Calculated properties

Task: estimate the r2SCAN result for L12 MgAg3 (Pm-3m, No. 221).
Answer: theoretical band gap 0.00 eV

Q: What does PBE give for orthorhombic perovskite calcium zirconium sulfide (remark: doubtful)?
A: The electron effective mass is 0.45 electron masses.

Task: estimate the PBE+D3(BJ) result for a sheet of vulcanite (CuTe) (Pmmn) (2 layers).
Answer: cleavage energy 0.59 J/m²

Task: estimate the r²SCAN+SOC result for Sb substituting for Nb in TaNbN (P3m1) (1 in 9).
Answer: density of states within about 0.4 eV of the Fermi level 0.445 states/eV per atom

Q: What does r2SCAN give for substitutional tantalum on the titanium site (Ta_Ti) (site 1 of 2) in monoclinic HfZrTi2S8 (Pm, No. 6) (substitution level 1/4)?
A: The theoretical widest gap near the Fermi level is 0.660 eV and the theoretical gap between filled and empty levels is 0.000 eV.

Q: What does PET-OMAD-S (machine-learned potential) give for a C49 titanium disilicide(001) slab (d_slab = 3.6 Å)?
A: The surface energy is 1.88 J/m².

Task: estimate the r2SCAN result for the (001) surface of C54 TiGe2 (Fddd) (6.6 Å film).
Answer: density of states within about 0.2 eV of the Fermi level 0.951 states/eV per atom

Task: estimate the LDA result for an atomically thin sheet of β-magnesium dichloride (P-3m1, No. 164) (2 layers thick).
Answer: electron affinity 2.79 eV

Task: estimate the PBE+D3(BJ) result for an atomically thin sheet of rhombohedral molybdenum disulphide (2 layers thick).
Answer: hole mass (harmonic mean over directions) 0.981 m_e

Task: estimate the LDA result for a rhombohedral aluminium carbide(11-20) slab (R-3m, No. 166) (d_slab = 8.3 Å).
Answer: mean distance to the nearest neighbour 1.943 Å, distance between the film's outermost nuclei 6.809 Å and shortest distance between two atoms 1.905 Å

Task: estimate the PBE result for a B2 AlRu(110) slab (d_slab = 10.6 Å).
Answer: work function 4.73 eV

Q: What does PBE give for a neutral arsenic-site vacancy (V_As) (next to 1 Ga and 3 In) in CuPt-ordered In0.5Ga0.5As (R3m, No. 160) (28 atoms per supercell)?
A: The theoretical widest gap near the Fermi level is 0.467 eV and the theoretical gap between filled and empty levels is 0.000 eV.
In the lab, In0.5Ga0.5As (alloy) shows a band gap of 0.8 eV (polycrystal, 100 K, direct, n = 5e16 to 2.5e18 cm-3, photoconductivity).

Task: estimate the PBE result for trigonal SnO2 (stannic oxide) (P3_221, No. 154).
Answer: lattice constant a 5.466 Å, lattice constant c 6.381 Å, density 4.547 g/cm³, mean distance to the nearest neighbour 1.971 Å and shortest distance between two atoms 1.971 Å
Measurements on SnO2 (P42/mnm) find a density of 7 g/cm³ (288 to 298 K).

Q: What does PBE give for WMoGe2Si2 (P4mm)?
A: The density of states within about 0.2 eV of the Fermi level is 0.165 states/eV per atom, the shear modulus (Hill average) is 157.2 GPa, the Young's modulus (Hill average) is 369.1 GPa, the elastic constant C11 is 359.1 GPa, the elastic constant C12 is 109.8 GPa and the elastic constant C13 is 89.07 GPa.

Q: What does PBEsol give for a (001) film of CoP (about 11 Å thick)?
A: The density of states within about 0.2 eV of the Fermi level is 0.407 states/eV per atom.

Task: estimate the LAK result for substitutional magnesium on the thallium site (Mg_Tl) in tetragonal thallium indium diselenide (I4/mcm, No. 140) (25% Mg-doped).
Answer: theoretical widest gap near the Fermi level 0.403 eV and theoretical gap between filled and empty levels 0.338 eV
Measurements on undoped TlInSe2 (I4/mcm) find a band gap of 1.2 eV (indirect).